[r²SCAN+rVV10 shifted to the HSE06 gap] Mg4Te3S in Pmn2_1: onset of direct absorption at 1 per μm = 3.44 eV, computed onset above band gap = 0.10 eV, onset of direct absorption at 10 per μm = 4.28 eV, direct absorption at 589 nm = 0.00 per μm, efficiency of an ideal solar cell 0.5 μm thick by direct absorption = 1.5 %
[r²SCAN shifted to the HSE06 gap] CdRbAsO4 in R-3: onset of direct absorption at 1 per μm = 5.01 eV, computed onset above band gap = 0.90 eV, onset of direct absorption at 10 per μm = 5.29 eV, direct absorption at 589 nm = 0.00 per μm, efficiency of an ideal solar cell 0.5 μm thick by direct absorption = 0.0 %
[r²SCAN+U+rVV10 shifted to the HSE06 gap] MgCr2F12 in P-1: onset of direct absorption at 1 per μm = 2.85 eV, computed onset above band gap = 0.09 eV, onset of direct absorption at 10 per μm = 4.42 eV, direct absorption at 589 nm = 0.00 per μm, efficiency of an ideal solar cell 0.5 μm thick by direct absorption = 4.4 %
[r²SCAN+U shifted to the HSE06 gap] CoZnSi2O6 in Pbca: onset of direct absorption at 1 per μm = 4.98 eV, computed onset above band gap = 0.06 eV, onset of direct absorption at 10 per μm = 6.62 eV, direct absorption at 589 nm = 0.00 per μm, efficiency of an ideal solar cell 0.5 μm thick by direct absorption = 0.0 %
[r²SCAN+U shifted to the HSE06 gap] Mn4ZnF10 in R-3m: onset of direct absorption at 1 per μm = 6.37 eV, computed onset above band gap = 1.46 eV, onset of direct absorption at 10 per μm = 7.62 eV, direct absorption at 589 nm = 0.00 per μm, efficiency of an ideal solar cell 0.5 μm thick by direct absorption = 0.0 %
[r²SCAN+U+rVV10 shifted to the HSE06 gap] MnRb2Br3Cl in Ama2: onset of direct absorption at 1 per μm = 4.96 eV, computed onset above band gap = 0.09 eV, onset of direct absorption at 10 per μm = 5.96 eV, direct absorption at 589 nm = 0.00 per μm, efficiency of an ideal solar cell 0.5 μm thick by direct absorption = 0.0 %
[r²SCAN shifted to the HSE06 gap] UTlO3F in P2_1/m: onset of direct absorption at 1 per μm = 3.67 eV, computed onset above band gap = 0.04 eV, onset of direct absorption at 10 per μm = 4.12 eV, direct absorption at 589 nm = 0.00 per μm, efficiency of an ideal solar cell 0.5 μm thick by direct absorption = 0.6 %
[r²SCAN+rVV10 shifted to the HSE06 gap] C17H26N2O9 in P1: onset of direct absorption at 1 per μm = 5.89 eV, computed onset above band gap = 0.04 eV, onset of direct absorption at 10 per μm = 6.92 eV, direct absorption at 589 nm = 0.00 per μm, efficiency of an ideal solar cell 0.5 μm thick by direct absorption = 0.0 %